{"formula": "the gas-phase reaction Fe(acnac)3 → Fe(acnac)2 + acnac", "case": "acnac: 4-methylamino-3-penten-2-onato", "xc": "PBE0-D3(BJ)", "remark": "a ground state's spin is unsure", "Fe-N bond length to the leaving ligand in the reactant [Å]": 1.988, "Fe-O bond length to the leaving ligand in the reactant [Å]": 1.902, "total bond order to the leaving ligand (Wiberg-Mayer analysis)": 0.81, "Σq_Bader over the atoms of the leaving ligand, reactant state [e]": -0.54, "electronic dissociation energy to unrelaxed fragments [kJ mol⁻¹]": 341}